## SiC (No. 186), 6H phase, stretched in the [10-10] direction, transverse and shear stresses relaxed
r²SCAN results
transverse strain along [-12-10] at 15% tensile strain: -1.3 %
transverse strain along [-12-10] at 17.5% tensile strain: -1.3 %
transverse strain along [-12-10] at 18.8% tensile strain: -1.3 %
transverse strain along [-12-10] at 20% tensile strain: -1.3 %

## Hf(cyclo[CCHCHCHCH])CpCl2 adsorbed on Si-terminated HfSi(210) (axes b < c < a)
r²SCAN+rVV10//rev-vdW-DF2 results
remark: the same calculation in rev-vdW-DF2 missed its lab check; an adsorbate's ring lies on the surface, and has nearly left its metal
formation energy (reference phases: Hf(s), CH4(g), HCl(g), H2(g)): 6.00 eV

## Hf on Si's site near the interface of SiO2 on Si(001) (model 3), 4-coordinated site (all O) in amorphous SiO2, 1.7 Å away from interface 2
HISS results
remark: one site in one model; shallow levels aren't counted
stable defect charge state q from VBM to CBM of Si: 0.00 e

## β-Si3N4(0001) at surface densities of 6.0 F nm⁻² and 6.0 NH nm⁻², etch step (*N)SiF3 + HF(g) → *NH + SiF4(g) (HF breaking the last Si-N back bond; once the site has reacted with 2 HF), simulation cell of 1.50 nm²
r²SCAN+rVV10 results
length of the newly formed N–H bond in the product: 1.01 Å

## germanium-doped α-Ga2O3, R-3c, with Ge substituting for 1.56% of the Ga atoms (6.5×10²⁰ /cm³), neutral dopants arranged periodically, fixed undoped r2SCAN cell, without spin-orbit interaction
r²SCAN results
remark: not checked against measurements
electron–dopant scattering potential (rms matrix element × cell volume) for states 0.59 Å⁻¹ apart and 1.04 eV from the band edge: 71 eV Å³

## alpha-Al2O3 (R-3c), La on Al's site next to La on Al's site, charge +1, spin 1/2, about C1 symmetry, nucleus: Al with 6 O at 1.85 to 1.99 Å, 1.87 Å from the atom with the most spin
DD-PBE0 on HSE06 geometries results
remark: the isotropic part lacks core polarization
isotropic ²⁷Al HFCC: -11.8 MHz
²⁷Al anisotropic hyperfine constant b (A∥ = a + 2b): 0.70 MHz

## bare tetragonal SrTiO3(001), SrO-ended, ordered monolayer of the phosphonic acid C12H27O3P (R-PO(OH)2 → RPO3H* + H*, R = dodecyl, H* on a surface anion), 4.95 molecules per nm², 3 per cell
optB88-vdW on rev-vdW-DF2 geometries results
remark: this kind of calculation missed its lab check; such changes were mostly too negative
surface-dipole contribution to the work function change on coating (vacuum-level step, no band bending): 1.75 eV

## amorphous-phase HfF4, ligand transfer F* + SnCl4 → Cl* + SnFCl3, which hands Cl to a top Hf atom (originally bonded to 6 F), surface area of 1.39 nm² per cell
HSE06-D3(BJ)//r²SCAN+rVV10 results
remark: not checked against measurements; one site of one small amorphous model
binding energy of the reactant on the surface before reaction (negative if bound): -0.75 eV
ΔE_rxn (separated reactants → separated products): 0.53 eV
E(adsorbed products) − E(separated reactants): -0.44 eV
desorption energy of the product molecule: 0.97 eV

## ZnO, Se-on-O substitution, ground-state structure at each charge state q
HSE results
remark: not checked against measurements
relaxation volume in charge state 0: 15.9 Å^3
formation energy sensitivity to equibiaxial tensile strain in the (001) plane for the defect with charge 0, ∂E_form/∂ε: -147 meV/%
slope of defect formation energy vs. axial tensile strain, uniaxial stress in the [100] direction, q = 0: -41 meV/%

## cubic Sc2O3, N-on-O substitution adjacent to a vacant O site, charge -1, C1 symmetry, atom: the defect's N, with 4 Sc as neighbours
r²SCAN results
largest principal self-force constant with all other atoms frozen: 21.2 eV/Å²
middle eigenvalue of the on-site force-constant matrix with all other atoms held fixed: 14.4 eV/Å²
smallest eigenvalue of the on-site force-constant matrix with all other atoms held fixed: 12.0 eV/Å²

## ordered Hf0.5Zr0.5O2 (No. 7), F-on-O substitution adjacent to a Ta-on-Hf substitution, ordered alloy, ground-state structure in each charge state
DD-r²SCAN results
remark: the pair may not be bound; its two charges lie on unlike sites or axes; not checked against measurements
(2+/+) defect level above the top of the valence band: 4.77 eV
∂(ε(+2/+1) − E_VBM)/∂P: 4 meV/GPa
pressure derivative of the (+2/+1) level depth below the conduction-band minimum: 10 meV/GPa

## (21-31) twin in hcp Ru doped with Cr at the boundary, solute on the Ru site 3.5 Å away from the interface plane, boundary area of 0.93 nm² per solute atom
r²SCAN results
remark: this method missed its lab check
segregation energy relative to a substitutional site in bulk Ru (negative = favorable segregation): -0.13 eV

## tetragonal (P42/nmc) HfO2 co-doped with 6.25 at.% Sc and 3.12 at.% W (cation basis), unstressed, disorder represented by a single Hf29Sc2WO64 quasirandom cell
HSE06 on r²SCAN+rVV10 geometries results
remark: the same calculation in r2SCAN+rVV10 missed its lab check
total energy relative to the ferroelectric orthorhombic phase (Pca21): 62.7 meV per formula unit

## amorphous In-Ga-Zn oxide (In:Ga:Zn = 1:3:2), O atom (bonded to 1 Ga and 2 Zn; 3.39 Å from the defect) at an O vacancy (charge 0; the missing O was bonded to 3 Ga; nearest metals Ga at 1.6 Å, Ga at 2.5 Å, Zn at 2.6 Å, Ga at 2.6 Å and Ga at 3.3 Å)
HSE06 on r²SCAN geometries results
remark: such values missed their lab check; a learned potential made the glass
¹⁷O quadrupolar coupling constant C_Q: 5.64 MHz

## GaN, Pt-on-Ga substitution, charge -1, spin 1, about C3v symmetry, nucleus: Ga with 4 N at 1.93 to 1.95 Å, 6.38 Å from the atom with the most spin, mean of 6 alike
PBEsol on HSE06 geometries results
remark: the isotropic part lacks core polarization
Fermi contact term for ⁶⁹Ga: 5.18 MHz
Ga-69 dipolar hyperfine constant A_dip (A∥ = A_iso + 2A_dip): 0.35 MHz

## a bilayer of GaSe-type Ga2SSe (Se-Ga-Ga-S from the bottom) on GaSe in AbbA AbbA stacking, sites lettered from the bottom, anions in capitals, strained to a common lattice
DFT-LDA results
remark: not checked against measurements
ΔE_stack w.r.t. AbbA BccB: 54.49 meV per unit cell
d_int (distance between the layers' facing atomic planes): 3.828 Å
electrostatic potential jump from the vacuum below to the vacuum above: -222.2 mV